## NH2-functionalized α-cristobalite SiO2(101) (4.9 groups/nm²), C atom (in C4H10AlO; bonded to 3 H and Al) of the adsorbed product of the step N-H* + AlMe2(OiPr) → N-AlMe(OiPr)* + CH4, θ = 0.61 nm⁻²
r2SCAN ΔSCF on r2SCAN+rVV10 geometries results
remark: its lab check passed, but had no case like this; one of several forms of this termination; the surface is metastable, as it has a lower form; the product may have lower forms
binding energy E_b of the carbon 1s level with respect to the vacuum level of the surface without adsorbates (calibrated to one measured line): 287.85 eV

## CH2C(CH2)NH2 adsorbed on Ni/Si-terminated NiSi(010) (axes b < a < c)
RPBE//rev-vdW-DF2 results
remark: the same calculation in rev-vdW-DF2 missed its lab check
formation energy w.r.t. CH4(g) + NH3(g) + H2(g): 3.00 eV

## monoclinic HfO2 (P21/c), O-site S complexed with Hf-site Nb, charge 0, spin 1/2, on the O site with 3 Hf at a mean 2.08 Å, about C1 symmetry, nucleus: Hf with 7 O at 2.04 to 2.25 Å, 3.35 Å from the atom with the most spin
DD-PBE0 on HSE06 geometries results
remark: hardly checked against measurements for such a metal; the isotropic part lacks core polarization
isotropic hyperfine coupling constant of ¹⁷⁷Hf: 15.9 MHz
¹⁷⁷Hf dipolar HFC A_dip (A∥ = A_iso + 2A_dip): -0.36 MHz

## gaseous GaMe2(tBu), name: (tert-butyl)dimethylgallium
binary-encounter-Bethe (BEB) theory on G0W0 levels//ωB97X-D3(BJ) results
remark: not checked against measurements
Maxwellian EII rate coefficient at kT_e = 2 eV: 5.6e-16 m³/s
Maxwellian EII rate coefficient at kT_e = 3 eV: 4.5e-15 m³/s
Maxwellian EII rate coefficient at kT_e = 5 eV: 2.9e-14 m³/s
Maxwellian EII rate coefficient at kT_e = 10 eV: 1.5e-13 m³/s

## O_i near the Al2SiO5/GaN(0001) interface, 5.4 Å into the GaN from interface 2, the N face, (000-1), of GaN against Al2SiO5, bonded to 4 Ga at charge +2, bonded to 3 Ga at charge -2
TASK results
remark: one site in one model; the same calculation in HSE06 missed its lab check
defect effective U parameter centered on charge state -1: -1.22 eV

## reaction Si2H6* → 2 SiH3* on Si-terminated tetragonal WSi2(112) precovered with 14.5 Si per nm², surface cell area 1.24 nm²
optB88-vdW//rev-vdW-DF2 results
remark: the same calculation in rev-vdW-DF2 missed its lab check on clean surfaces' barriers; the surface itself rearranges; the layer rearranges into a lower form than its reference; an adsorbed state may be short-lived; the search may have missed a lower arrangement of the layer
forward barrier E_a,fwd, referenced to the adsorbed reactant: 1.18 eV

## cubic GaP, P-site S complexed with Ga-site Mg, ground-state structure at each charge state q
DFT-HSE06 results
remark: not checked against measurements
change in defect formation energy at -1.5% volumetric strain under hydrostatic deformation, charge state 0: 56 meV
change in defect formation energy at +1.5% volumetric strain under hydrostatic deformation, charge state 0: -56 meV
change in defect formation energy at -2% biaxial strain in the (001) plane, most favorable orientation, charge state 0: 71 meV
change in defect formation energy at +2% biaxial strain in the (001) plane, most favorable orientation, charge state 0: -97 meV
strain-induced shift in formation energy for the lowest-energy defect orientation, uniaxial stress along [110], -1% strain, q = 0: 17 meV
strain-induced shift in formation energy for the lowest-energy defect orientation, uniaxial stress along [110], +1% strain, q = 0: -25 meV

## adsorbate-free Ag(111) surface, ordered monolayer of the phosphonic acid C12H24F3O3P (R-PO(OH)2 → RPO3H* + ½ H2, R = 12,12,12-trifluorododecyl), 4.63 × 10¹⁴ molecules/cm², 1 per cell
r2SCAN+rVV10 on rev-vdW-DF2 geometries results
remark: this kind of calculation missed its lab check; such changes were mostly too negative
work function change upon coating: 0.84 eV

## gas-phase abstraction pathway from SnCl2 + CH3 to SnCl + CH3Cl
PW6B95-D3(BJ)//ωB97X-D3(BJ) results
remark: the same calculation in ωB97M-V missed its lab check on activation energies
ΔH‡ (298 K, doublet path, vs. separated reactants): 56.2 kJ/mol

## NiAl (Pm-3m), Cd diffusion via vacancies, on the Al sublattice, in a pair with one Al vacancy
DFT-r2SCAN results
net Bader charge of the Cd atom in the transition state: 0.04 e
magnetic moment of Cd at the transition state: 0 μB
relaxation volume at the saddle point: 6.3 Å^3
nearest cadmium-nickel distance at the transition state: 2.56 Å
nearest cadmium-aluminum distance at the transition state: 2.82 Å

## adsorbate-free Co(0001) surface, ordered monolayer of the carboxylic acid C13H10O2 (R-COOH → RCOO* + ½ H2, R = biphenyl-4-yl), 3.17 × 10¹⁴ molecules/cm², 1 per cell
rev-vdW-DF2 results
remark: not checked against measurements; uncertain by about 0.2 μB
ΔM_spin of the FM slab upon adsorption: -0.1 μB per molecule

## silicon (100) surface in the 2×1 reconstruction with one fluorine atom bonded to each dimer atom, N atom (bonded to 2 C and Ti; one of 3 alike) of intact adsorbed Ti(NMe2)4, θ = 0.85 nm⁻²
HSE06 ΔSCF on r2SCAN+rVV10 geometries results
remark: not checked against measurements; partly dissociated, with a bond stretched by over 18%; at best metastable, as a reacted form is lower
N 1s binding energy shift relative to N bonded to 2 C and Ti in gas-phase TDMAT: 1.10 eV

## a-HfO2 on a-InGaZn4O7, Hf atom (bonded to 7 O at 2.01 to 2.71 Å; 2.7 Å from the defect's centre; 3.9 Å into the amorphous HfO2 from the interface) at interstitial H (charge +1; 1.8 Å into the amorphous HfO2 from the interface) in a stack
PBEsol ΔSCF on HSE06 geometries results
remark: atoms' shifts narrowly missed their lab check; one small model of the interface; the frozen core made Hf's shifts 21% too large in test molecules
core-level shift (CLS) of Hf 4f from its mean binding energy inside the pristine (defect-free) amorphous HfO2: 0.51 eV
ΔE_init(Hf 4f) relative to the mean binding energy inside defect-free a-HfO2: 0.54 eV
core-hole relaxation contribution to the Hf 4f chemical shift vs. the defect-free a-HfO2 interior average: -0.03 eV

## hydroxylated α-Al2O3(1-102) (4.1 terminal OH/nm², 4.1 bridging OH/nm²), Cl atom (in Cl3Si; bonded to Si; one of 3 alike) of reacted SiCl4 (split into Cl3Si (on O) and Cl (on Al)), θ = 0.82 nm⁻²
r2SCAN ΔSCF on r2SCAN+rVV10 geometries results
remark: its lab check passed, but had no case like this; other products may be lower
binding energy E_b of the chlorine 2p3/2 level with respect to the vacuum level of the surface without adsorbates (calibrated to one measured line): 206.04 eV

## amorphous In-Zn mixed oxide with a molar In-to-Zn ratio of 1:1, O atom (bonded to 1 In and 2 Zn at 1.89 to 2.11 Å), defect-free, melt-quenched sample 7
r2SCAN with semicore states results
remark: such values missed their lab check; a learned potential made the glass
¹⁷O C_Q: -4.41 MHz

## hydrogenated a-Si containing 10 atomic percent hydrogen (represented by H12Si108), reaction Si-Si + CH3OH → Si-OCH3 + H-Si of one molecule with one Si-Si bond, for a typical Si–Si bond of 2.38 Å, with 4 Si neighbors on the attacked atom and 4 on the leaving atom, whose other bonds make angles of 96°, 110° and 131° with this bond
r2SCAN+rVV10 results
remark: a learned potential made the glass; the search may have missed a lower form
computed E_g (supercell, Γ, product state): 1.19 eV